## interfacial Mn in the Mo(110)/SiO2(0001) coincidence interface (crystalline SiO2, α-quartz structure, O-terminated), minimum-energy site, areal solute density 1/1.19 nm⁻², commensurate 17:6 surface cells, θ = 4.7°, ε(SiO2) = -0.9%, -4.3%
r2SCAN meta-GGA results
remark: an idealized interface, with no sites tried inside the SiO2; the partner has distorted
shortest Mn-O distance from the solute: 2.02 Å
shortest Mn-Mo distance from the solute: 2.65 Å
Bader charge of the Mn solute: 0.54 e
Hirshfeld magnetic moment of the Mn solute: 3.65 μB
Voronoi volume of the Mn solute: 15.2 Å³